DFT results

Calculations on migration of the chlorine interstitial in MoSi2 (molybdenum disilicide) (space group I4/mmm) (Cl displacing Si from its site, rate-limiting saddle for in-plane diffusion in (001), 3 Si and 3 Mo neighbours, host Si pushed off ideal sites) with r2SCAN meta-GGA yield a shortest chlorine-silicon distance of 2.16 Å, a shortest chlorine-molybdenum distance of 2.45 Å and a d(Cl–V_Si) with the vacancy at the nearest ideal Si site of 0.40 Å.